Calculated properties

Calculations on trigonal La3Sb2Te in P-3m1, No. 164 with HSE06 hybrid DFT yield a lowest optical phonon at the zone centre (negative if imaginary) of 68.26 cm⁻¹.
Calculations on hexagonal W3TiS8 in P-6m2, No. 187 with HSE06+D3(BJ) yield a theoretical band gap of 0.0 eV.
With DFT (PBEsol), we obtain for monoclinic copper(I) gallium oxide in Pm, No. 6 a spin polarisation near the Fermi level of -7.29 %, a largest spin moment on one atom of 0.087 μB and an energy relative to the I-42d order of 77.25 meV/atom.
With r2SCAN meta-GGA, we obtain for cubic PdIn2 in Fm-3m, No. 225 a bulk modulus of 89 GPa.
Calculations on rhombohedral Bi2S2Se in R-3m, No. 166 with rMS-RPBEl yield a theoretical band gap of 0.8 eV.
Calculations on tetragonal Pt5CoAl4 in P4/mmm, No. 123 with r2SCAN meta-GGA yield a magnetic moment of 0.2 μB/atom.
Calculations on NiCu6 in C2/m (+1.5% uniaxial strain along [010], other dimensions held) with r2SCAN meta-GGA yield a density of states within about 0.2 eV of the Fermi level of 0.416 states/eV per atom, an energy relative to the unstrained cell of 2.046 meV/atom and a uniaxial stress, positive in tension of 3.744 GPa.
With HSE06 hybrid DFT, we obtain for tetragonal LaCoAs in I41md, No. 109 (remark: doubtful: a missing or small moment may come from starting with too little spin, or none) a lowest optical phonon at the zone centre (negative if imaginary) of 71.48 cm⁻¹.